First-principles data

rhombohedral Ru-Pt compound RuPt [#166] was studied in r2SCAN, where its lowest optical phonon at the zone centre (negative if imaginary) equals 118.1 cm⁻¹.